{"compound": "SrInClBr₂", "space_group": "P2₁/m", "system": "(010) surface plane, 9.4 Å thick", "method": "r2SCAN+SOC", "electron affinity [eV]": 2.2}
{"compound": "Cr₂CoB₂", "space_group": "P4/mbm", "system": "neutral missing Co atom (V(Co)), 40-atom cell, μi = μi(pure element)", "method": "PBEsol", "formation energy E_f [eV]": 2.3}
{"compound": "ordered Ta₁.₂₅Nb₀.₇₅C", "space_group": "Cm", "system": "W dopant on a Nb site (W(Nb)) (site 1 of 3), W doping level: 16.7%", "method": "PBEsol", "density of electronic states g(E) within roughly 0.4 eV on either side of the Fermi level [states/eV per atom]": 0.343}
{"compound": "TaNbW4", "space_group": "P-3m1", "system": "(11-20) surface, 6.8 Å film", "method": "PBEsol", "WF [eV]": 4.8}